Calculated properties

With GGA-PBEsol, we obtain for sodium silver chloride (NaAgCl₂) (Pmmn) (superlattice, 2/2 stacking) an ε_∞ (isotropic average) of 3.708 and a long-wavelength refractive index n_∞ averaged over polarisation directions of 1.926.
Calculations on lithium silver antimonide (Li₂AgSb) (F4̄3m) with r²SCAN yield a heat of formation of -0.5 eV/atom.
With PET-OMat-S (machine-learned potential), we obtain for Nb4AlGaC2 (P-3m1) (2 + 2 superlattice) a volume of 15 Å³/atom.
With r²SCAN, we obtain for Cs₂SnGeBr₆ (P4/mmm) (superlattice, 2/2 stacking) (remark: doubtful: differences from other cells or methods may come from unequal k-meshes, smearings or other settings) a heat of formation of -1.4 eV/atom.